Simulation summary

La3CuSnSe7 (P63) | r2SCAN meta-GGA | a: 10.76 angstrom | unit cell dimension c: 6.377 angstrom | ρ: 5.978 g/cc | ⟨d_NN⟩: 2.585 angstrom [lab value: a = 10.721, c = 6.277 Å (hexagonal), density = 6.1208 g/cm³ (hexagonal, calculated from X-ray cell)]
Cs2Sr2PAs (P4mm), -1.5% biaxial strain in the (001) plane | HSE06 hybrid DFT | a: 5.349 angstrom | unit cell dimension c: 8.311 angstrom | ρ: 3.819 g/cc | ⟨d_NN⟩: 3.251 angstrom | shortest Cs–X distance (X in the first shell): 3.591 angstrom | maximum distance from Cs to its first-shell neighbors: 3.619 angstrom
Y₂Ni₂In (#71) | r2SCAN meta-GGA | a: 4.322 angstrom | lattice parameter b: 5.639 angstrom | unit cell dimension c: 8.185 angstrom | ρ: 6.825 g/cc | ⟨d_NN⟩: 2.649 angstrom
In₅GaAs₂Sb₄ (#8), -0.5% isotropic strain within the (010) plane | r2SCAN meta-GGA | a: 19.36 angstrom | lattice parameter b: 4.508 angstrom | unit cell dimension c: 8.938 angstrom | ρ: 5.601 g/cc | ⟨d_NN⟩: 2.669 angstrom | shortest As–X distance (X in the first shell): 2.485 angstrom
TaNb₂CrN₄ (#160) | r2SCAN meta-GGA | a: 3.080 angstrom | unit cell dimension c: 30.19 angstrom | ρ: 9.537 g/cc | ⟨d_NN⟩: 2.151 angstrom
MgAg2ZrSe4 (I-4), +1.2% biaxial strain in the (001) plane | HSE06 hybrid DFT | a: 6.169 angstrom | unit cell dimension c: 11.72 angstrom | ρ: 4.819 g/cc | ⟨d_NN⟩: 2.585 angstrom | shortest Zr–X distance (X in the first shell): 2.542 angstrom | maximum distance from Zr to its first-shell neighbors: 2.542 angstrom
Ir2Cu3Al3 (P3m1) | r2SCAN meta-GGA | a: 4.162 angstrom | unit cell dimension c: 7.628 angstrom | ρ: 9.520 g/cc | ⟨d_NN⟩: 2.469 angstrom | shortest Ir–X distance (X in the first shell): 2.406 angstrom | maximum distance from Ir to its first-shell neighbors: 2.777 angstrom
ZnSiO₃ (zinc metasilicate) (#51) | r2SCAN+rVV10 | a: 8.555 angstrom | lattice parameter b: 2.874 angstrom | unit cell dimension c: 4.520 angstrom | ρ: 4.227 g/cc | ⟨d_NN⟩: 1.695 angstrom [lab value: ZnSiO3 (ilmenite, R-3): density = 5.253 g/cm³ (X-ray density, powder X-ray diffraction)]
CmS2 (P21/m), +1.6% uniaxial strain along [001] | GGA-PBEsol | a: 3.844 angstrom | lattice parameter b: 3.836 angstrom | unit cell dimension c: 8.032 angstrom | ρ: 8.725 g/cc | ⟨d_NN⟩: 2.782 angstrom | shortest Cm–neighbor distance in the first coordination shell: 2.817 angstrom
ordered InSbS₁.₅Te₁.₅ (#10) | r2SCAN+D3(BJ) | a: 6.850 angstrom | lattice parameter b: 4.034 angstrom | unit cell dimension c: 10.05 angstrom | ρ: 5.769 g/cc | ⟨d_NN⟩: 2.711 angstrom | angle β between the conventional lattice vectors a and c: 99.36 degrees
MnAu₆Ag₂ (#12), -2.4% isotropic strain within the (100) plane | r2SCAN meta-GGA | a: 9.493 angstrom | lattice parameter b: 3.953 angstrom | unit cell dimension c: 8.545 angstrom | ρ: 15.77 g/cc | ⟨d_NN⟩: 2.829 angstrom | shortest Ag–X distance (X in the first shell): 2.851 angstrom
LaPt2Zn2 (P4/mmm) | GGA-PBEsol | a: 4.122 angstrom | unit cell dimension c: 5.628 angstrom | ρ: 11.46 g/cc | ⟨d_NN⟩: 2.676 angstrom
Hf₄Fe₃Pt (#47), non-spin-polarized | r2SCAN meta-GGA | a: 3.169 angstrom | lattice parameter b: 4.511 angstrom | unit cell dimension c: 8.925 angstrom | ρ: 14.01 g/cc | ⟨d_NN⟩: 2.701 angstrom
ordered InP₀.₂Sb₀.₈ (#65), under 3 GPa pressure | r2SCAN meta-GGA | a: 5.572 angstrom | lattice parameter b: 23.22 angstrom | unit cell dimension c: 3.981 angstrom | ρ: 7.042 g/cc | ⟨d_NN⟩: 2.944 angstrom | shortest Sb–X distance (X in the first shell): 3.005 angstrom
Au₅Ni₂ (#139), under 2 GPa pressure | GGA-PBEsol | a: 2.864 angstrom | unit cell dimension c: 25.50 angstrom | ρ: 17.50 g/cc | ⟨d_NN⟩: 2.653 angstrom | avg. NN distance at the Au site (12 neighbors): 2.841 angstrom
ScTi₂Cr₃ (#123), +2.4% isotropic strain within the (001) plane | GGA-PBEsol (remark: doubtful) | a: 3.162 angstrom | unit cell dimension c: 9.267 angstrom | ρ: 5.316 g/cc | ⟨d_NN⟩: 2.687 angstrom | shortest Cr–X distance (X in the first shell): 2.640 angstrom | maximum distance from Cr to its first-shell neighbors: 3.162 angstrom